According to DFT-r2SCAN, Y4P3Se in I4/mmm, tetragonal has a λ × mean-squared phonon energy from r2SCAN (SOC correction included, if any) of 122 meV², an α²F-weighted log-average phonon energy from r2SCAN, including any correction for SOC of 22.6 meV and a clean-limit depairing current density of 0.00 MA/cm².
At the Eliashberg theory (on r2SCAN's linear response, with PBEsol's spin-orbit correction) level, LaPtSi2 in Cmcm, orthorhombic shows a λ × mean-squared phonon energy from r2SCAN (SOC correction included, if any) of 224 meV² and an ω_log of 19.6 meV.
At the Eliashberg theory (on r2SCAN's linear response, with PBEsol's spin-orbit correction) level, NiPtSi2 in P21/m, monoclinic shows a λ × mean-squared phonon energy from r2SCAN (SOC correction included, if any) of 273 meV² and an α²F-weighted log-average phonon energy from r2SCAN, including any correction for SOC of 19.1 meV.
According to DFT-r2SCAN, Zr2TiC3 in P-3m1, trigonal has a λ × mean-squared phonon energy from r2SCAN (SOC correction included, if any) of 560 meV² and an α²F-weighted log-average phonon energy from r2SCAN, including any correction for SOC of 41.8 meV.